DFT results

formula & system & functional & result \\
\hline
aqueous species Ru(C$_{2}$H$_{4}$N$_{4}$)(OH)(H$_{2}$O)$_{4}$²⁺ & octahedral, doublet, ligand bound by 1 ring N, protonated at ring N; ligand, in any protonation state: 3-amino-1,2,4-triazole & B3LYP-D4/C-PCM with 12 explicit outer waters & d$_{av}$(Ru–N_ring) 2.023 Å; d$_{avg}$(Ru–OH) 1.955 Å; average Ru–O$_{w}$ bond distance 2.105 Å; count of donated hydrogen bonds to outer-sphere water 8; H-bond count with outer waters (solute as acceptor) 2 \\
[Ru(C$_{3}$H$_{3}$NS)(H$_{2}$O)$_{5}$]³⁺(aq) & octahedral, doublet, ligand bound by 1 ring N; ligand, in any protonation state: thiazole & B3LYP-D4/C-PCM with 12 explicit outer waters & d$_{av}$(Ru–N_ring) 2.043 Å; average Ru–O$_{w}$ bond distance 2.062 Å; count of donated hydrogen bonds to outer-sphere water 10; H-bond count with outer waters (solute as acceptor) 0.00 \\
[Ru(C$_{3}$H$_{4}$N$_{2}$)(H$_{2}$O)$_{5}$]³⁺(aq) & octahedral, doublet, ligand bound by 1 ring N, protonated at ring N; ligand, in any protonation state: pyrazole & B3LYP-D4/C-PCM with 12 explicit outer waters & d$_{av}$(Ru–N_ring) 2.011 Å; average Ru–O$_{w}$ bond distance 2.069 Å; count of donated hydrogen bonds to outer-sphere water 10; H-bond count with outer waters (solute as acceptor) 0.00 \\
aqueous species Ru(C$_{2}$H$_{3}$N$_{3}$)(OH)(H$_{2}$O)$_{4}$²⁺ & octahedral, doublet, ligand bound by 1 ring N, protonated at ring N; ligand, in any protonation state: 1,2,4-triazole & B3LYP-D4/C-PCM with 12 explicit outer waters & d$_{av}$(Ru–N_ring) 2.047 Å; d$_{avg}$(Ru–OH) 1.966 Å; average Ru–O$_{w}$ bond distance 2.085 Å; count of donated hydrogen bonds to outer-sphere water 9; H-bond count with outer waters (solute as acceptor) 3 \\